{"compound": "SbAsTe2S", "space_group": "R3m", "method": "HSE06 with spin-orbit coupling", "HSE06 single-axis weight of the spin polarisation at the bottom of the conduction band [%]": 50, "spin splitting at the bottom of the conduction band with the HSE06 hybrid functional [meV]": 234, "HSE06+SOC band gap [eV]": 0.35, "fraction of the valence-band-edge spin texture along a single axis (HSE06) [%]": 50, "valence-band-edge spin splitting calculated with HSE06 [meV]": 156, "linear spin-splitting coefficient at the valence band maximum (HSE06) [eV Å]": 2.41}
{"compound": "Co3BeSi4", "space_group": "Immm", "method": "r²SCAN", "mass density [g cm⁻³]": 5.37, "energy relative to competing phases [meV/atom]": 66, "atomization energy per atom [eV atom⁻¹]": 4.93, "electronic density of states at the Fermi level N(EF) [per eV per atom]": 0.44}
{"compound": "(10-10)-oriented Sr3In4Ga2As6 surface", "space_group": "P6_3mc", "method": "r²SCAN", "work function [eV]": 3.4}
{"compound": "Zr4S5", "space_group": "C2/m", "method": "r²SCAN", "bulk modulus K [GPa]": 87}
{"compound": "CuAu2NbTeSe3", "space_group": "Cm", "method": "r²SCAN", "rigidity modulus [GPa]": 20, "elastic modulus (E) [GPa]": 50}
{"compound": "Tl3MnO4", "space_group": "P6_3", "method": "r²SCAN+U", "mass density [g cm⁻³]": 7.25, "energy relative to competing phases [meV/atom]": 54}
{"compound": "CdGa2SiP4", "space_group": "I-42m", "method": "r²SCAN", "energy relative to competing phases [meV/atom]": 13}
{"compound": "Sc3Pt8Al19", "space_group": "P6_3/mmc", "system": "element: Sc", "method": "a learned potential, harmonic, on a structure that the potential relaxed and DFT didn't", "wavenumber of the lowest-lying q = 0 optical phonon computed with an ML potential (negative for an unstable mode) [cm⁻¹]": 56, "maximum phonon frequency at Γ from a machine-learned interatomic potential (no NAC) [cm⁻¹]": 409, "minimum phonon frequency over cell-doubling q-points with a machine-learned interatomic potential (negative values denote imaginary frequencies) [cm⁻¹]": 30, "largest imaginary phonon frequency from a machine-learning potential (given as negative, 0 if none) [cm⁻¹]": 0, "highest phonon wavenumber calculated with a machine-learning force field [cm⁻¹]": 411, "mean phonon frequency ⟨ω⟩ (MLIP) [cm⁻¹]": 227}
{"compound": "Re4Os4Ge3Si10", "space_group": "C2/c", "method": "HSE06", "calculated electronic band gap [eV]": 0.7}
{"compound": "NaHf4S7", "space_group": "R3m", "method": "r²SCAN+rVV10", "calculated electronic band gap [eV]": 0.0}
{"compound": "(010)-oriented Li2Ba4SrGa2P4H2S2 surface", "space_group": "Pc", "method": "r²SCAN", "surface energy γ [J/m2]": 0.6}
{"compound": "Ba3Ir2O9", "space_group": "P6_3/mmc", "method": "HSE06", "mean atomic volume [Å³ per atom]": 15}